{"formula": "elementary step AlH(N(CH3)3)* → Al(N(CH3)3)* + H* over Pt(111)", "xc": "optB88-vdW//rev-vdW-DF2", "remark": "this method puts whole depositions too far uphill; a pose with a barely broken bond is lower", "energy change of the surface reaction, each species adsorbed on its own [eV]": -0.66}
{"formula": "elementary step HCOO* + * → CO2* + H* on W(110)", "xc": "rev-vdW-DF2", "remark": "not checked against measurements", "energy change of the surface reaction, each species adsorbed on its own [eV]": -0.17}
{"formula": "elementary step CF2O* + * → CF2* + O* on Ru(0001)", "xc": "optB88-vdW//rev-vdW-DF2", "remark": "not checked against measurements", "energy change of the surface reaction, each species adsorbed on its own [eV]": -0.55}
{"formula": "surface reaction CH3CH(CH3)NC(CH3)N(ads) + O(ads) → CH3C(CH3)NC(CH3)N(ads) + OH(ads) on Cu(111)", "xc": "r²SCAN+rVV10//rev-vdW-DF2", "remark": "not checked against measurements", "energy change of the surface reaction, each species adsorbed on its own [eV]": -0.06}
{"formula": "reaction Ir(Me-amd)* + O* → Ir* + CH3NC(CH3)(O)NCH3* on Ir(111)", "case": "Me-amd: N,N'-dimethylacetamidinate", "xc": "optB88-vdW//rev-vdW-DF2", "remark": "this method puts whole depositions too far uphill", "energy change of the surface reaction, each species adsorbed on its own [eV]": 1.20}
{"formula": "COH* → OH* + C* on N/Ti-terminated TiN(100)", "xc": "RPBE//rev-vdW-DF2", "remark": "not checked against measurements", "energy change of the surface reaction, each species adsorbed on its own [eV]": -0.69}
{"formula": "the reaction SiBrCH3* → SiCH3* + Br* on Si-terminated NbSi2(10-12)", "xc": "RPBE//rev-vdW-DF2", "remark": "not checked against measurements", "energy change of the surface reaction, each species adsorbed on its own [eV]": -0.83}
{"formula": "surface reaction cyclo[CCH(O)CHCHCH](a) → CCHCHCHCHO(a) on the Rh(211) facet", "xc": "rev-vdW-DF2", "remark": "not checked against measurements", "energy change of the surface reaction, each species adsorbed on its own [eV]": -0.95}